{"formula": "As1 P1 Ru2 Y1", "sg": "Fmm2, no. 42", "xc": "r²SCAN", "density of states within about 0.4 eV of the Fermi energy [states/eV per atom]": 0.357}
{"formula": "MoRhCo2", "sg": "P3m1", "case": "(11-20) surface, 4.0 Å film", "xc": "SOGGA", "remark": "doubtful: it includes the strain energy of another functional's geometry", "γ_surf [J m-2]": 2.88}
{"formula": "(110) Bi1 La1 O2 Se1 surface", "sg": "P2_1/m, no. 11", "case": "10.3 Å film", "xc": "HSE", "ionization energy [eV]": 5.55}
{"formula": "Ag4 Mg2 Sr1", "case": "thin (100)-oriented layer, about 11 Å thick (on the ordered crystal's own axes), with Pd for the outermost Ag", "xc": "vdW-DF2", "E_vac − E_F [eV]": 4.47}